Calculated properties

Formula, Case, Method, Remark, "v_doped/v_undoped (conduction band velocity, supercell folding corrected, at the filling level for one electron per dopant)", Spectral weight retained by the unfolded CB at the energy that one electron per dopant would fill it to [%], tin admixture in the conduction band at the level reached if each dopant gave one electron [%], "Projected weight of the undoped conduction band on the atom to be replaced, at the level one electron per dopant would reach [%]"
"Si:Sn (Fd-3m, [Sn] = 9.2×10²⁰ cm⁻³, 1.85% of Si sites)", "periodic array of neutral dopants, at the undoped r2SCAN lattice, no spin-orbit coupling", HSE06 on r2SCAN geometries, not checked against measurements, 1, 99, 2.3, 1.9